Computed values

Calculations on gaseous MoOClI⁻ (doublet, anion of: chloroiodooxomolybdenum) with PBE0-D3(BJ)//ωB97X-D3(BJ) yield a quartet-state electronic energy with respect to the doublet state of 0.09 eV.